Computed values

At the PBEsol level, beryllium (Be) (P6$_{3}$/mmc) ([0001] axis strained uniaxially by -1.2%) shows a mean transverse normal strain of 0.037 %. At the PBEsol level, Al$_{3}$AsSb$_{2}$ (P3m1) ([0001] axis strained uniaxially by +1.5%) shows a mean transverse normal strain of -0.328 %. At the PBEsol level, 2H-SiC (P63mc) (-1.2% uniaxial strain along [0001]) shows a mean transverse normal strain of 0.117 %. According to PBEsol, PdTe2 (P-3m1) (-4.5% uniaxial strain along [11-20]) has a mean transverse normal strain of 1.779 %. According to PBEsol, D022 titanium trialuminide (I4/mmm) ([110] axis strained uniaxially by +2%) has a mean transverse normal strain of -0.210 %. According to PBEsol, Al$_{2}$GaP$_{3}$ (I$\bar{4}$m2) ([001] axis strained uniaxially by +1.6%) has a mean transverse normal strain of -0.517 %. At the PBEsol level, CaCN2 (R-3m) (+4.5% uniaxial strain along [0001]) shows a mean transverse normal strain of -1.647 %. At the PBEsol level, rhombohedral potassium niobate ([0001] axis strained uniaxially by +0.5%) shows a mean transverse normal strain of -0.106 %. At the PBEsol level, GaAlN2 (R3m) (-1% uniaxial strain along [1-100]) shows a mean transverse normal strain of 0.254 %. According to r²SCAN, θ-tantalum nitride (P$\bar{6}$m2) ([0001] axis strained uniaxially by +4.5%) has a mean transverse normal strain of -0.668 %. At the PBEsol level, lutetium (Lu) (P6$_{3}$/mmc) ([0001] axis strained uniaxially by +1%) shows a mean transverse normal strain of -0.165 %. According to r²SCAN, LaAuGe (P63mc) (+0.8% uniaxial strain along [0001]) has a mean transverse normal strain of -0.208 %. At the PBEsol level, Cu$_{2}$La (P6/mmm) ([0001] axis strained uniaxially by +1.6%) shows a mean transverse normal strain of -0.423 %. At the r²SCAN level, HfSiC$_{2}$ (R3m) ([0001] axis strained uniaxially by -2%) shows a mean transverse normal strain of 0.528 %. According to PBEsol, layered alpha-lithium aluminum oxide ([0001] axis strained uniaxially by -3%) has a mean transverse normal strain of 0.231 %. At the PBEsol level, PdK$_{2}$C$_{2}$ (P$\bar{3}$m1) ([0001] axis strained uniaxially by +1%) shows a mean transverse normal strain of -0.195 %. According to r²SCAN, GeSi$_{3}$ (P3m1) ([0001] axis strained uniaxially by -1%) has a mean transverse normal strain of 0.135 %. At the PBEsol level, AlBP$_{2}$ (R3m) ([11$\bar{2}$0] axis strained uniaxially by +1%) shows a mean transverse normal strain of -0.185 %. According to PBEsol, magnesium antimonide (Mg$_{3}$Sb$_{2}$) (P$\bar{3}$m1) ([11$\bar{2}$0] axis strained uniaxially by -1%) has a mean transverse normal strain of 0.325 %. At the PBEsol level, AlBaGeH (P3m1) ([0001] axis strained uniaxially by -0.8%) shows a mean transverse normal strain of 0.141 %. According to PBEsol, hexagonal rhenium diboride ([0001] axis strained uniaxially by +0.5%) has a mean transverse normal strain of -0.072 %. At the r²SCAN level, Sn$_{2}$GeSi (P$\bar{4}$m2) ([001] axis strained uniaxially by +2%) shows a mean transverse normal strain of -0.564 %. At the PBEsol level, cooperite (platinum(II) sulfide) ([001] axis strained uniaxially by -2.25%) shows a mean transverse normal strain of 1.148 %. According to PBEsol, D022 niobium trialuminide ([110] axis strained uniaxially by -2%) has a mean transverse normal strain of 0.246 %.